Task: estimate the r2SCAN+rVV10 result for the reaction N-H* + HfI4 → N-HfI3* + HI at a full inhibitor layer of acetic acid (bound by AcOH + NH2* → C2H3O2* + NH3; 4.3 per nm²) on amorphous Si₃N₄ surface with 4.3 NH₂ nm⁻² and 4.3 NH nm⁻² (in-plane cell area 1.16 nm²) (remark: one patch of a glass that a learned potential made; the slab has a lower form).
Answer: Bader charge on the reacting H atom in the transition state 0.12 e, Bader charge on the reacting Hf atom in the transition state 2.40 e and Bader charge on the reacting I atom in the transition state -0.19 e

Task: estimate the hybrid DFT (HSE06) result for an Os interstitial (Osᵢ) in Si-I (defect charge +1, total spin 1/2, point symmetry close to D2d) (remark: sensitive to the k-mesh).
Answer: N↑ − N↓ summed over all Os atoms 0.46 electrons and N↑ − N↓ summed over all Si atoms 0.54 electrons